First-principles data

DFT-HSE06 run on Tl2Ta4O11 [C2/c, no. 15] finished: mean atomic volume = 12.7 Å3/atom
vdW-DF3-opt2 run on ScGeTe3 [R-3, no. 148] finished: calculated energy band gap = 0.36 eV
DFT-r2SCAN run on YAlGeO5 [Pbam, no. 55], (201) facet finished: ionisation energy = 6.97 eV
DFT-r2SCAN run on SrLaFeMoO6 [P2_1/c, no. 14] finished: total magnetic moment per atom = 0.30 μ_B/atom
DFT-r2SCAN run on Sc2TaC2N [P-3m1, no. 164] finished: total magnetic moment per atom = 0.00 μ_B/atom
r2SCAN+U run on CuNiVO4 [Imma, no. 74] finished: ΔH_f = -1.65 eV per atom
DFT-r2SCAN run on Nb6CoGa3 [Amm2], (120) surface finished: surface energy γ = 2.25 J m-2
DFT-PBEsol run on Hf2Zr5B4N4 [R-3m, no. 166], (0001) facet finished: surface energy γ = 2.53 J m-2
a hydrogen-like model (on r2SCAN's band mass) run on CuTaO3 [R-3c, no. 167], H_{i} center (remark: a hydrogen-like estimate) finished: donor transition level below the conduction band minimum = 0.00 eV, distance of the deepest charge transition level from the closer band edge = 0.00 eV
DFT-r2SCAN run on WSi2N4 [P-6m2, no. 187], (11-26) facet finished: surface energy γ = 3.05 J m-2
DFT-r2SCAN run on UWC2 [Pnma, no. 62] finished: calculated energy band gap = 0.00 eV
DFT-r2SCAN run on CuMg24Cd7O31F [Cm, no. 8], (100) facet (remark: may be polar) finished: surface energy γ = 1.24 J m-2
r2SCAN+D4 run on AlTa9Se19 [Cm, no. 8] finished: energy cost of exfoliation per unit area (ΔE_exf) = 6.0 meV/Å²
DFT-r2SCAN run on Sc3Co2C3 [I4/mmm, no. 139] finished: mean atomic volume = 13.1 Å3/atom
DFT-r2SCAN run on RhSiP [Pmn2_1, no. 31] finished: modulus of rigidity (G) = 101 GPa, E-modulus = 254 GPa
DFT-r2SCAN run on KHf3Ti6Sn2Bi3 [C2/m, no. 12] finished: ΔH_f = -0.34 eV per atom
r2SCAN+rVV10 run on Ca3MoO6 [R-3, no. 148], (11-20) facet (remark: from the mean of two faces 0.7 eV apart; about 0.6 eV less on a face of like energy) finished: χ (semilocal DFT) = 2.50 eV, IE (semilocal DFT) = 5.48 eV
DFT-r2SCAN run on WP [I4_1md, no. 109] finished: bulk modulus K = 256 GPa
r2SCAN+rVV10 run on Li3Tl2Cd6InTe4Se8 [P2, no. 3], (101) facet (remark: perhaps lowered by a distortion) finished: surface energy γ = 0.47 J m-2
DFT-r2SCAN run on K2AuTaO4 [P4/mmm] finished: mean atomic volume = 15.8 Å3/atom
G0W0 with the Wannier-Mott model (from r2SCAN) run on Ca3PbS4 [Cmmm, no. 65] (remark: estimated for the indirect exciton, with the direct one at 3.82 eV, and with the binding by the Wannier-Mott model) finished: calculated optical band gap (G0W0-BSE) = 3.73 eV
r2SCAN+rVV10 run on Mg2In12Sn10PTe23 [Imm2, no. 44], (103) facet finished: surface energy γ = 0.37 J m-2
r2SCAN+rVV10 run on In2HfSe3 [C2/m] finished: total magnetic moment per atom = 0.00 μ_B/atom
the study of a defect (r2SCAN+rVV10, along one configuration coordinate) run on Li2ZnGaAlS5 [P2_1, no. 4], P_{S} center finished: Huang–Rhys parameter S of the defect center = 15.8, acceptor emission bandwidth at RT = 0.43 eV
DFT-r2SCAN run on BaCu2SnS4 [C222_1, no. 20] finished: ΔH_f = -0.94 eV per atom
DFT-r2SCAN run on La3Ga2CrO9 [P2_12_12_1, no. 19] finished: density ρ = 7.05 g/cm3, E_hull (compound itself excluded from the hull) = 2 meV per atom, energy of cohesion = 6.14 eV per atom
DFT-r2SCAN run on Sr2Nb2O5N [P4/nbm] finished: ΔH_f = -2.85 eV per atom
the study of a defect in HSE06 (with r2SCAN+rVV10's lattice and size correction) run on Zn3BeTe4 [P6_3mc, no. 186], H_{i} center finished: HSE06 donor charge transition level below the conduction band minimum = 1.75 eV, defect acceptor ionization energy E_A − E_V calculated with HSE06 = 0.85 eV, depth of the deepest CTL from the closest band edge (HSE06 hybrid functional) = 0.85 eV, formation energy of interstitial H⁺ at the valence band maximum (HSE06, relative to H2 gas) = 1.42 eV
r2SCAN+rVV10 run on CrTa2Re2O15 [P-1, no. 2] finished: mean atomic volume = 13.1 Å3/atom
vdW-DF-cx run on Sc4O4(OH)2Se [R-3m, no. 166] finished: ΔH_f = -2.80 eV per atom
the study of adsorption in HSE06+D4 (starting from r2SCAN's structures) run on Hf7Ge8 [P21], (001) surface finished: E_ads(H) from HSE06+D4 = -0.58 eV, E_ads(N) from HSE06+D4 = -1.24 eV, HSE06-D4 adsorption energy of H relative to that of N = 0.66 eV
r2SCAN+rVV10 run on NaMg2GaTe4 [Pmn2_1, no. 31] finished: total magnetic moment per atom = 0.00 μ_B/atom